Calculated properties

At the DFT-PBE level, Cr2RuO6 in Cmmm shows a magnetic moment of 0.28 μB per atom.
According to r2SCAN+U with independent particles and HSE06's gap, at 589 nm, CoKO2 in I-42d (gap: HSE06, wavelength: 589, thickness: 500) has a refractive index at 589 nm, if that lies below the direct gap of 2.12 and a birefringence at 589 nm, if that lies below the direct gap of 0.073.